Compound & System & Theory & Remark & Binding energy (positive if bound) relative to interstitial F 4.2 Å into the amorphous Al2O3 (Fermi level at the VBM of amorphous InGaZnO4) [eV] & Binding energy (positive if bound) relative to interstitial F 4.2 Å into the amorphous Al2O3 (Fermi level at mid-gap of amorphous InGaZnO4) [eV] & Binding energy (positive if bound) relative to interstitial F 4.2 Å into the amorphous Al2O3 (Fermi level at the CBM of amorphous InGaZnO4) [eV] \\
\hline
an O vacancy with added F near the interface of amorphous Al2O3 on amorphous InGaZnO4 & 2.0 Å into the amorphous Al2O3 from interface 2 & r2SCAN & one site in one model; a lower structure may be missing; not checked against measurements & 1.58 & 1.58 & 1.58 \\